1. orthorhombic BiMgCaSrSb (Cmc21): LDA hole mass (harmonic mean over directions) 0.154 m_e
2. tetragonal CuAuBaGe2 (I-4m2): SCAN+rVV10 volume 20.9 Å³ per atom
3. tetragonal ZnNiPtAl (I-4m2): LDA (VWN) density of states within about 0.2 eV of the Fermi level 0.342 states/eV per atom, mean Fermi velocity 7.122 10⁵ m/s
4. hexagonal ordered Hf0.5Ti0.5B2 (P6/mmm), 2 + 2 superlattice: r²SCAN density 8.110 g/cm³, mean distance to the nearest neighbour 2.002 Å, lattice constant a 3.083 Å, lattice constant c 13.41 Å, mean distance from Ti to its 12 nearest neighbours 2.390 Å, mean distance from Hf to its 12 nearest neighbours 2.502 Å